DFT results

PBEsol gives In5N2P2As (space group I-4m2) a cell volume per atom of 21 A^3/atom.
PBEsol predicts that ordered GaP0.5As0.25Sb0.25 (space group R3m) (remark: without LO-TO splitting) has a maximum zone-center phonon frequency (no LO-TO splitting) of 350 cm-1.
PBEsol predicts that Mg substituting for Na in Na2Ti2Sb2O (space group I4/mmm) (25% Mg) has a DOS near E_F (about ±0.4 eV) of 0.511 states/eV per atom.
PW91 gives Ba2SO5 (space group C2/m) a conduction-band effective mass of 0.47 m0.
PBEsol predicts that the point defect Ga_{Zn}× in spinel zinc gallate (relative to the pure elements, supercell of 28 atoms) has a ΔE_f of 0.8 eV.
MS2 gives the (110) surface of Pb2SSe (space group P4/mmm) (12.0 Å film) (remark: doubtful: it includes the strain energy of another functional's geometry) a surface energy per unit area of 0.2 J/m².
PBEsol gives the (010) face of Fe2Sr3O5 (space group Immm) (film thickness 7.6 Å) a vacuum work function of 2.4 eV.
PBEsol gives the (11-20) face of Cd4RbAs3 (space group R-3m) (film thickness 11.2 Å) a vacuum work function of 4.1 eV.
PBE predicts that Nb substituting for Ti (site 1 of 2) in Ti2Si3C5 (space group P3m1) (25% Nb) (remark: doubtful: the moment doesn't fit the electron count, so bands are partly filled on this k-mesh) has a total magnetization of the cell of 0.501 μ_B and a largest single-site spin moment (m_max) of 0.171 μ_B.
PBEsol predicts that a (010) film of ScInN2 (about 9 Å thick, with Ga for the outermost Sc) has an E_vac − E_CBM of 4.4 eV.
PBE+D3 predicts that the (0001) face of β-tin nitride (space group P6_3/m) (film thickness 6.9 Å) (remark: doubtful: it includes the strain energy of another functional's geometry) has a surface energy per unit area of 1.6 J/m².
BLYP gives the point defect Va_{Si}× (site 7 of 8) in ordered Ge0.2Si0.8 (space group Cm) (30-site supercell, μ_Si at the Si-rich limit) (remark: doubtful: it includes the strain energy of another functional's geometry) a ΔE_f of 3.4 eV.